[PBE0-D3(BJ)//ωB97X-D3(BJ)] loss of F⁻ from GeHF on gas-phase electron attachment to leave neutral GeH (remark: not checked against measurements): thermochemical threshold energy at 0 K = 1.93 eV
[rev-vdW-DF2] W(CO)3/t-WSi2(112) (Si-terminated): net Bader charge on the adsorbate = -0.05 e, work function change on adsorption (one adsorbate per 1.24 nm²) = 0.30 eV, highest harmonic wavenumber of the adsorbate = 1981 cm-1